r2SCAN meta-GGA predicts that intermetallic ScHfPd<sub>4</sub>Ga<sub>2</sub> [P-6m2, hexagonal] has a Sc 3d partial density of states at the Fermi level per eV per Sc atom of 0.73, a Hf 5d partial density of states at the Fermi level per eV per Hf atom of 0.84, a Pd 4d partial density of states at the Fermi level per eV per Pd atom of 0.16, a Ga 4s partial density of states at the Fermi level per eV per Ga atom of 0.030 and a Ga 4p partial density of states at the Fermi level per eV per Ga atom of 0.79.
r2SCAN+rVV10 gives Ag<sub>3</sub>Bi<sub>3</sub>MnSe<sub>8</sub> (silver bismuth manganese selenide) [R-3m, rhombohedral] an Ag 4d partial density of states at the Fermi level per eV per Ag atom of 0.16, a Bi 6s partial density of states at the Fermi level per eV per Bi atom of 0.094, a Bi 6p partial density of states at the Fermi level per eV per Bi atom of 0.049, a Mn 3d partial density of states at the Fermi level per eV per Mn atom of 0.50 and a Se 4p partial density of states at the Fermi level per eV per Se atom of 0.45.
r2SCAN+U predicts that V<sub>3</sub>O<sub>4</sub>F<sub>2</sub> [P-1, triclinic] has a V 3d partial density of states at the Fermi level per eV per V atom of 0.077, an O 2p partial density of states at the Fermi level per eV per O atom of 0.009 and a F 2p partial density of states at the Fermi level per eV per F atom of 0.002.
r2SCAN meta-GGA gives intermetallic ZnGa<sub>8</sub>Al<sub>5</sub> [I-4, tetragonal] a Zn 3d partial density of states at the Fermi level per eV per Zn atom of 0.009, a Ga 4s partial density of states at the Fermi level per eV per Ga atom of 0.11, a Ga 4p partial density of states at the Fermi level per eV per Ga atom of 0.23 and an Al 3p partial density of states at the Fermi level per eV per Al atom of 0.24.
r2SCAN meta-GGA predicts that intermetallic Nb<sub>3</sub>Mn<sub>8</sub>Ru [P3m1, trigonal] has a Nb 4d partial density of states at the Fermi level per eV per Nb atom of 0.73, a Mn 3d partial density of states at the Fermi level per eV per Mn atom of 0.43 and a Ru 4d partial density of states at the Fermi level per eV per Ru atom of 0.56.
r2SCAN meta-GGA predicts that V<sub>4</sub>AuSnC<sub>2</sub> (vanadium gold tin carbide) [P-6m2, hexagonal] has a V 3d partial density of states at the Fermi level per eV per V atom of 0.88, an Au 5d partial density of states at the Fermi level per eV per Au atom of 0.25, a Sn 5s partial density of states at the Fermi level per eV per Sn atom of 0.084, a Sn 5p partial density of states at the Fermi level per eV per Sn atom of 0.18 and a C 2p partial density of states at the Fermi level per eV per C atom of 0.077.
r2SCAN+rVV10 gives Pd<sub>4</sub>SnTe<sub>5</sub> (palladium tin telluride) [C2/m, monoclinic] a Pd 4d partial density of states at the Fermi level per eV per Pd atom of 0.24, a Sn 5s partial density of states at the Fermi level per eV per Sn atom of 0.18, a Sn 5p partial density of states at the Fermi level per eV per Sn atom of 0.25, a Te 5s partial density of states at the Fermi level per eV per Te atom of 0.013 and a Te 5p partial density of states at the Fermi level per eV per Te atom of 0.55.
r2SCAN meta-GGA predicts that FeNiB (iron nickel boride) [Pnma, orthorhombic] has a Fe 3d partial density of states at the Fermi level per eV per Fe atom of 0.58, a Ni 3d partial density of states at the Fermi level per eV per Ni atom of 0.33 and a B 2p partial density of states at the Fermi level per eV per B atom of 0.15.
r2SCAN+rVV10 gives Ag<sub>2</sub>SnSe<sub>3</sub> (silver tin selenide) [Imm2, orthorhombic] an Ag 4d partial density of states at the Fermi level per eV per Ag atom of 0.022, a Sn 5s partial density of states at the Fermi level per eV per Sn atom of 0.002, a Sn 5p partial density of states at the Fermi level per eV per Sn atom of 0.003 and a Se 4p partial density of states at the Fermi level per eV per Se atom of 0.042.
r2SCAN meta-GGA predicts that intermetallic CaFeSn<sub>3</sub> [I4mm, tetragonal] has a Ca 3d partial density of states at the Fermi level per eV per Ca atom of 0.29, a Fe 3d partial density of states at the Fermi level per eV per Fe atom of 0.89, a Sn 5s partial density of states at the Fermi level per eV per Sn atom of 0.055 and a Sn 5p partial density of states at the Fermi level per eV per Sn atom of 0.35.
r2SCAN+U predicts that Sr<sub>3</sub>Ca<sub>5</sub>Mn<sub>7</sub>FeO<sub>24</sub> [Cm, monoclinic] has a Sr 4d partial density of states at the Fermi level per eV per Sr atom of 0.002, a Ca 3d partial density of states at the Fermi level per eV per Ca atom of 0.002, a Mn 3d partial density of states at the Fermi level per eV per Mn atom of 0.020, a Fe 3d partial density of states at the Fermi level per eV per Fe atom of 0.20 and an O 2p partial density of states at the Fermi level per eV per O atom of 0.061.
r2SCAN meta-GGA predicts that HfIrGe (hafnium iridium germanide) [P-62m, hexagonal] has a Hf 5d partial density of states at the Fermi level per eV per Hf atom of 0.16, an Ir 5d partial density of states at the Fermi level per eV per Ir atom of 0.13, a Ge 4s partial density of states at the Fermi level per eV per Ge atom of 0.006 and a Ge 4p partial density of states at the Fermi level per eV per Ge atom of 0.034.
r2SCAN meta-GGA predicts that intermetallic Tb<sub>3</sub>Zn<sub>11</sub> [Immm, orthorhombic] has a Tb 5d partial density of states at the Fermi level per eV per Tb atom of 1.05 and a Zn 3d partial density of states at the Fermi level per eV per Zn atom of 0.010.
r2SCAN meta-GGA gives La<sub>2</sub>Cu<sub>4</sub>Ge<sub>3</sub>As [P4mm, tetragonal] an As 4p partial density of states at the Fermi level per eV per As atom of 0.12.
r2SCAN meta-GGA gives intermetallic Sc<sub>6</sub>CoCu [I4/mmm, tetragonal] a Sc 3d partial density of states at the Fermi level per eV per Sc atom of 0.89, a Co 3d partial density of states at the Fermi level per eV per Co atom of 0.38 and a Cu 3d partial density of states at the Fermi level per eV per Cu atom of 0.19.
r2SCAN meta-GGA predicts that Sc<sub>8</sub>Si<sub>3</sub>Te<sub>4</sub>S [R-3m, rhombohedral] has a Sc 3d partial density of states at the Fermi level per eV per Sc atom of 0.56, a Si 3p partial density of states at the Fermi level per eV per Si atom of 0.071, a Te 5s partial density of states at the Fermi level per eV per Te atom of 0.001, a Te 5p partial density of states at the Fermi level per eV per Te atom of 0.062 and a S 3p partial density of states at the Fermi level per eV per S atom of 0.028.